{"compound": "HgNa2Se2", "space_group": "#139", "method": "HSE06", "calculated min. direct gap [eV]": 2.307}
{"compound": "EuHgPb", "space_group": "P63mc", "system": "(10-10) surface, 17.2 Å film", "method": "HSE06", "magnetization M [μB/atom]": 2.4}
{"compound": "ZnPdF6(11-20) surface", "space_group": "#148", "system": "12.5 Å film", "method": "PBEsol", "ionization energy [eV]": 8.5}
{"compound": "Pd5Pt4Ge4", "space_group": "#2", "system": "neutral Ge vacancy (V_Ge), 26-atom cell", "method": "HSE06", "electronic density of states near the Fermi level (within about 0.4 eV) [states/eV per atom]": 0.322}
{"compound": "PtEuGe3(100) surface", "space_group": "#107", "system": "4.4 Å film", "method": "SevenNet-l3i5 (machine-learned potential)", "surface energy [J/m²]": 0.6}
{"compound": "Rh2Cr(10-10) surface", "space_group": "#189", "system": "18.4 Å film", "method": "r2SCAN", "remark": "doubtful", "magnetization M [μB/atom]": 0.6}
{"compound": "Na2KCsTe2(10-10) surface", "space_group": "#164", "system": "13.9 Å film", "method": "sX-LDA", "electron affinity (EA) [eV]": 2.9}
{"compound": "ZrLa3O", "space_group": "#221", "system": "neutral Zr vacancy (V_Zr), 40-atom cell", "method": "MGGAC", "electronic density of states near the Fermi level (within about 0.4 eV) [states/eV per atom]": 0.997}